Computed values

Sr3AgAu2 intermetallic (Cmmm) | r2SCAN | atomic volume 28.1 Å^3/atom
Y2ZrCu6 (P6/mmm) | r2SCAN | atomic volume 17.1 Å^3/atom
La5PtZn2 intermetallic (Pbam) | r2SCAN | average Bader volume per La atom 27.0 Å^3 | average Bader volume per Pt atom 35.0 Å^3 | average Bader volume per Zn atom 31.0 Å^3
pyrochlore Ho2Ru2O7 | r2SCAN | CBM effective mass 1.30 m₀
Ti5Co4Cu intermetallic (P4/mmm) | r2SCAN | copper site moment -0.10 Bohr magnetons
Li5NIBr (Imm2) | r2SCAN | m*_DOS (electrons) 0.36 m₀ | N_c at room temperature 5.4e+18 cm^-3 | energy distance from the lowest conduction band to the next 1.71 eV | effective hole mass 7.0 m₀ | hole DOS effective mass 12 m₀ | valence-band effective DOS at room temperature 1e+21 cm^-3
lithium thallium rhodium fluoride Li2TlRhF6 (C2/c) | r2SCAN | b-axis hole mass m_h,b 3.9 m₀ | hole mass 3° off [10−1] 12 m₀ | hole mass 21° off [101] 14 m₀
PdPtAuZn intermetallic (P4mm) | r2SCAN | Pd–Zn nearest-neighbor distance 2.60 Å | Pt–Zn nearest-neighbor distance 2.60 Å | Pd–Au nearest-neighbor distance 2.84 Å